Computed values

* L11 PdAg (R-3m), (02-21) surface: r2SCAN work function 4.67 eV
* WSi (P4/nmm), (103) slab: r2SCAN work function 4.50 eV
* Fe5Ge (P4/mmm), (001) surface: r2SCAN work function 5.00 eV
* FeSiB (C2/m), (11-2) slab: r2SCAN work function 4.80 eV
* CaIr3B2 (P6/mmm), (10-12) slab: r2SCAN work function 3.84 eV
* V8Co (I4/mmm), (101) slab: r2SCAN work function 3.70 eV
* half-Heusler NbCoSb (F-43m), (210) slab: r2SCAN work function 4.13 eV
* manganese monogermanide (P63/mmc), (10-11) slab: r2SCAN work function 4.18 eV
* Ti3C2H (P-3m1), (0001) slab: r2SCAN work function 3.91 eV
* Ti2NbSi (P42/n), (120) slab: PBEsol work function 3.80 eV
* TiV5 (C2/m), (310) slab: PBEsol work function 4.74 eV
* Fe13Ge2 (C2/m), (401) surface: r2SCAN work function 4.65 eV